First-principles data

r2SCAN run on Br2Cl4CsIrRb [I-4m2], (001) in-plane biaxial strain of +3.6% finished: DOS within ~0.2 eV of EF = 0.566 states/eV per atom, near-EF spin polarization = -96.17 %, largest local spin magnetic moment μ_spin = 0.560 μ_B, strain-induced change in total energy = 3.595 meV/atom, mean in-plane stress (negative in compression) = 0.549 GPa
r2SCAN run on ScPt5Ga2 [I4/mmm] finished: DOS within ~0.2 eV of EF = 0.203 states/eV per atom